When IrTa in No. 51 ((111) top surface, current along [01-1], single crystal with fully diffuse surfaces) is calculated with PBEsol + a Boltzmann size-effect model (remark: not checked against measurements; its bulk resistivity comes from a calculation that missed its lab check; the lattice has imaginary phonons at 295 K in one or more functionals), the 295 K resistivity of a 5 nm-thick film is 36.9 μΩ·cm, the 295 K resistivity of a 10 nm-thick film is 31.0 μΩ·cm and the 295 K resistivity of a 20 nm-thick film is 28.2 μΩ·cm.
We ran HSE06 on a pair made of the copper interstitial and a barium-for-hafnium substitution (Cuᵢ–Ba_Hf) in monoclinic hafnium oxide (in its lowest form at each charge) (remark: not checked against measurements) and found that its formation energy change ΔE_form at the VBM for defect charge -3 and a -1.5% hydrostatic change in cell volume is 606 meV, its formation energy change ΔE_form at the VBM for defect charge -3 and a +1.5% hydrostatic change in cell volume is -592 meV, its strain-induced shift in formation energy under -2% in-plane biaxial strain on (001), q = -3, EF = E_VBM is 1513 meV, its strain-induced shift in formation energy under +2% in-plane biaxial strain on (001), q = -3, EF = E_VBM is -1310 meV, its formation energy relative to the unstrained crystal at -1% strain under [100] uniaxial stress, charge -3, Fermi energy at the valence band edge is 360 meV and its formation energy relative to the unstrained crystal at +1% strain under [100] uniaxial stress, charge -3, Fermi energy at the valence band edge is -369 meV.